R8 Si in R-3, neutral Si vacancy (site 1 of 2), 32-atom cell; PBEsol; mean outward relaxation of the nearest neighbours around the defect -0.401 angstrom; largest host-atom relaxation distance 1.140 angstrom
PdZn in No. 166, neutral zinc vacancy (VZn), 32-atom simulation cell; LDA; mean outward relaxation of the nearest neighbours around the defect -0.044 angstrom; largest host-atom relaxation distance 0.087 angstrom
Mg2TaMoO6 in No. 146, neutral magnesium vacancy (VMg) (site 1 of 2), 40-atom simulation cell; PBEsol (remark: not the ground state); mean outward relaxation of the nearest neighbours around the defect 0.153 angstrom; largest host-atom relaxation distance 0.209 angstrom
NbGe2 in No. 153, neutral niobium vacancy (VNb), 27-atom simulation cell; PBEsol; mean outward relaxation of the nearest neighbours around the defect -0.048 angstrom; largest host-atom relaxation distance 0.131 angstrom
InGa4AlSb6 in No. 146, neutral antimony vacancy (VSb) (next to 4 Ga), 24-atom simulation cell; PBEsol; mean outward relaxation of the nearest neighbours around the defect -0.295 angstrom; largest host-atom relaxation distance 0.858 angstrom
WTaS4 in P-6m2, neutral Ta vacancy, 24-atom cell; rev-vdW-DF2; mean outward relaxation of the nearest neighbours around the defect 0.030 angstrom; largest host-atom relaxation distance 0.073 angstrom
ZrPtSi in No. 62, neutral platinum vacancy (VPt), 24-atom simulation cell; PBE; mean outward relaxation of the nearest neighbours around the defect -0.082 angstrom; largest host-atom relaxation distance 0.107 angstrom
wurtzite AlN in P63mc, neutral N vacancy, 48-atom cell; PBE; mean outward relaxation of the nearest neighbours around the defect -0.016 angstrom; largest host-atom relaxation distance 0.082 angstrom
ordered Mg0.625Hg0.375 in No. 193, neutral mercury-on-magnesium antisite defect (HgMg) (8-fold site), 32-atom simulation cell; r2SCAN; mean outward relaxation of the nearest neighbours around the defect 0.058 angstrom; largest host-atom relaxation distance 0.095 angstrom
InGa2N3 in No. 156, neutral nitrogen vacancy (VN) (site 3 of 6), 36-atom simulation cell; PBE; mean outward relaxation of the nearest neighbours around the defect -0.009 angstrom; largest host-atom relaxation distance 0.305 angstrom
ordered Sn0.0625Si0.4375Ge0.5 in No. 1, neutral silicon vacancy (VSi) (site 5 of 7), 32-atom simulation cell; PBE; mean outward relaxation of the nearest neighbours around the defect -0.209 angstrom; largest host-atom relaxation distance 0.272 angstrom
ordered In0.6Al0.4P in No. 44, neutral phosphorus vacancy (VP) (site 1 of 3), 30-atom simulation cell; PBEsol; mean outward relaxation of the nearest neighbours around the defect -0.221 angstrom; largest host-atom relaxation distance 0.495 angstrom
ZrCuSiAs in P4/nmm, neutral As-on-Cu antisite, 32-atom cell; PBEsol; mean outward relaxation of the nearest neighbours around the defect 0.100 angstrom; largest host-atom relaxation distance 0.216 angstrom
MgLa6Al in No. 123, neutral magnesium vacancy (VMg), 32-atom simulation cell; PBEsol; mean outward relaxation of the nearest neighbours around the defect -0.021 angstrom; largest host-atom relaxation distance 0.096 angstrom
TiNiSi2 in No. 123, neutral nickel vacancy (VNi), 32-atom simulation cell; PBEsol; mean outward relaxation of the nearest neighbours around the defect -0.005 angstrom; largest host-atom relaxation distance 0.278 angstrom
Ta4C3 in No. 160, neutral tantalum vacancy (VTa) (site 4 of 4), 28-atom simulation cell; PBEsol; mean outward relaxation of the nearest neighbours around the defect 0.044 angstrom; largest host-atom relaxation distance 0.088 angstrom
TiCoSb in No. 160, neutral cobalt-on-titanium antisite defect (CoTi), biaxial ε∥ = -2%, (111) plane in the ordered lattice's basis, cell size 24 atoms; PBEsol; mean outward relaxation of the nearest neighbours around the defect -0.012 angstrom; largest host-atom relaxation distance 0.033 angstrom
ordered Ta0.5Nb0.5C in No. 166, neutral carbon vacancy (VC) (next to 3 Nb and 3 Ta), 32-atom simulation cell; PBE; mean outward relaxation of the nearest neighbours around the defect 0.059 angstrom; largest host-atom relaxation distance 0.064 angstrom
Pt2Ni6GeSi3 in Pm, neutral Si vacancy (site 2 of 3), 24-atom cell; PBEsol; mean outward relaxation of the nearest neighbours around the defect -0.018 angstrom; largest host-atom relaxation distance 0.178 angstrom
MgCdZn4O6 in No. 10, neutral cadmium-on-zinc antisite defect (CdZn) (site 2 of 2), 24-atom simulation cell; PBEsol; mean outward relaxation of the nearest neighbours around the defect 0.105 angstrom; largest host-atom relaxation distance 0.111 angstrom
ordered W0.75Mo0.25Se2 in No. 25, neutral selenium vacancy (VSe) (site 3 of 4), 24-atom simulation cell; PBE+D3(BJ); mean outward relaxation of the nearest neighbours around the defect -0.079 angstrom; largest host-atom relaxation distance 0.098 angstrom
ordered Ga0.5Al0.5As in No. 156, neutral aluminum vacancy (VAl) (site 2 of 3), 48-atom simulation cell; PBEsol; mean outward relaxation of the nearest neighbours around the defect -0.201 angstrom; largest host-atom relaxation distance 0.277 angstrom
SnSi2Ge3 in P3m1, neutral Si vacancy (site 2 of 2), 24-atom cell; r2SCAN; mean outward relaxation of the nearest neighbours around the defect -0.063 angstrom; largest host-atom relaxation distance 0.327 angstrom
skutterudite CoSb3, neutral antimony vacancy (VSb), 32-atom simulation cell; r2SCAN; mean outward relaxation of the nearest neighbours around the defect 0.055 angstrom; largest host-atom relaxation distance 0.401 angstrom
Sc3Au3Ga8 in No. 12, neutral gold vacancy (VAu) (10-fold site), 28-atom simulation cell; PBE; mean outward relaxation of the nearest neighbours around the defect -0.138 angstrom; largest host-atom relaxation distance 0.450 angstrom
CdSiH6 in R-3, neutral Cd vacancy, 32-atom cell; PBE; mean outward relaxation of the nearest neighbours around the defect 0.083 angstrom; largest host-atom relaxation distance 0.111 angstrom
ordered Si2.5Ge0.5N4 in No. 6, neutral silicon vacancy (VSi) (site 3 of 5), 28-atom simulation cell; r2SCAN; mean outward relaxation of the nearest neighbours around the defect 0.137 angstrom; largest host-atom relaxation distance 0.205 angstrom
W3MoSe6Te2 in P3m1, neutral Te-on-Se antisite (site 3 of 6), 36-atom cell; PBE+D3(BJ); mean outward relaxation of the nearest neighbours around the defect 0.072 angstrom; largest host-atom relaxation distance 0.081 angstrom
AlBN2 in P-4m2, neutral Al vacancy, 64-atom cell; PBEsol; mean outward relaxation of the nearest neighbours around the defect 0.035 angstrom; largest host-atom relaxation distance 0.143 angstrom
kagome FeGe, neutral germanium vacancy (VGe) (site 2 of 2), 36-atom simulation cell; PBE; mean outward relaxation of the nearest neighbours around the defect 0.011 angstrom; largest host-atom relaxation distance 0.149 angstrom
PtCo2Si6 in No. 71, neutral silicon vacancy (VSi) (9-fold site), 36-atom simulation cell; PBE; mean outward relaxation of the nearest neighbours around the defect -0.011 angstrom; largest host-atom relaxation distance 0.051 angstrom
HfTiN in No. 65, neutral nitrogen vacancy (VN) (next to 4 Hf and 2 Ti), 24-atom simulation cell; PBE; mean outward relaxation of the nearest neighbours around the defect 0.025 angstrom; largest host-atom relaxation distance 0.053 angstrom